monoclinic Cd4MgS3Te2 in Cm by LDA → theoretical bandgap energy 0.7 eV
tetragonal Ti4CrN4 in I4/m, (001) biaxial strain, ε = +1.2% by r²SCAN → a 6.670 Å, lattice constant c 4.210 Å, D_calc 5.309 g/cm^3, mean nearest-neighbor separation 2.023 Å, minimum first-shell coordination distance d_min of Ti 2.014 Å, d_max from Ti to its first coordination shell 2.185 Å
rhombohedral ordered Ge2.5Si2.5C2 in R3m, under 2 GPa by r²SCAN → theoretical bandgap energy 0.0 eV
tetragonal NiPtPd4Au2 in I4/mmm by r2SCAN+rVV10 → net spin moment 0.3 μB/atom
rhombohedral TaS2 (tantalum disulphide) in R-3m, [11-20] axis strained by +3.6%, remaining dimensions unchanged by rev-vdW-DF2 → density of states within about 0.2 eV of the Fermi energy 0.554 states/eV per atom, strain energy Es 11.69 meV per atom, tension-positive uniaxial stress 5.287 GPa
tetragonal ordered Sn0.5Ge0.0625Si0.4375 in P-4 by PET-OMat-S (machine-learned potential) → frequency of the lowest Γ-point optical mode (negative values denote imaginary frequencies) 43.71 cm⁻¹
orthorhombic MoPtAl in Cmmm by RPA@r2SCAN → formation energy per atom -0.4 eV per atom
rhombohedral CdMoF6 in R-3, (0001) biaxial strain, ε = +1.6% by WC → net spin moment 0.2 μB/atom
FeCo3Ni2 in Cmmm by GGA-PBEsol → frequency of the lowest Γ-point optical mode (negative values denote imaginary frequencies) 179.6 cm⁻¹
vacancy-ordered double perovskite Rb2SeBr6 in Fm-3m, uniaxial strain ε = +2.4% along [111] by HSE → theoretical lowest direct bandgap 2.911 eV, directionally averaged hole effective mass (harmonic mean) 1.915 m_0, strain energy Es 0.763 meV per atom, tension-positive uniaxial stress 0.331 GPa
monoclinic SrBa2PbTe4 in P2/m by TASK (remark: doubtful) → directionally averaged hole effective mass (harmonic mean) 0.769 m_0
trigonal CsInCdCl6 in P312, keeping the CsGaCdCl6 lattice by r²SCAN → C33 26.36 GPa, C44 8.25 GPa, Poisson's ratio νH in the Hill approximation 0.374, longitudinal sound speed in the polycrystalline material 3.145 km s⁻¹, isotropic aggregate VS 1.411 km s⁻¹, Debye temperature from elastic constants 149.1 K
monoclinic SrMoWS6 in C2/c by PET-OMAD-S (machine-learned potential) → volume 23 Å3/atom
AgCu5 in P-3m1 by MACE-MPA-0 (machine-learned potential) → volume 13 Å3/atom
AsS2 in P63/mmc by RPA@r2SCAN (remark: doubtful: it includes the strain energy of another functional's geometry) → formation energy per atom 0.3 eV per atom
tetragonal Ag5Sn4 in I4/mmm by PET-OMAD-S (machine-learned potential) → formation energy per atom 0.0 eV per atom
monoclinic RuTeSe in P2/m by LAK (remark: doubtful: the gap is so narrow that the bands may be crossed or inverted) → theoretical lowest direct bandgap 0.602 eV
As5P, 2D slab, under an in-plane biaxial strain of +0.75% by MACE-MPA-0 (machine-learned potential) (remark: without LO-TO splitting) → ω_max(Γ) 290 cm⁻¹
HfCu4Cd in F-43m by r²SCAN → D_calc 10.70 g/cm^3, mean nearest-neighbor separation 2.605 Å, a 6.968 Å, mean distance between the hafnium site and the 16 closest atoms 2.921 Å
Ti4Ru6Bi2SbAs in Cm, -1% biaxial strain in the (001) plane by HSE → theoretical bandgap energy 0.8 eV
ScTi4Mg5 in P4/mmm by r²SCAN (remark: doubtful: it includes the strain energy of another functional's geometry) → formation energy per atom 0.1 eV per atom
Zn3Hg2S4Se in I-4m2 by PET-OMat-S (machine-learned potential) → C44 20.18 GPa, Poisson's ratio νH in the Hill approximation 0.347, longitudinal sound speed in the polycrystalline material 3.850 km s⁻¹, isotropic aggregate VS 1.863 km s⁻¹, Debye temperature from elastic constants 218.1 K
monoclinic Ca2TiSnPN3 in Pm, (001) biaxial strain, ε = -1.2% by GGA-PBEsol → volume 14 Å3/atom
BaAgSeF in P4/nmm by LDA → volume 21 Å3/atom